Task: estimate the hybrid DFT (HSE06) result for a Ge dangling bond (backed by three Ge) with added SH near the Al₂O₃/Ge(001) interface (interface 2 (lower Ge(001) face in contact with Al₂O₃), 0.5 Å into the Ge) (remark: one site in one model; the site was built around H, so may be tight; a lower structure may be missing; not checked against measurements).
Answer: energy released on binding a free SH radical (positive if bound), charge 0 throughout 1.79 eV, SH dissociation energy to the free SH radical, Fermi level at the valence-band edge of germanium 1.79 eV, passivation energy relative to a free SH radical (positive for binding), mid-gap Fermi level in Ge 1.53 eV and ΔEb (positive if bound) vs. free •SH, EF = Ec of Ge 1.20 eV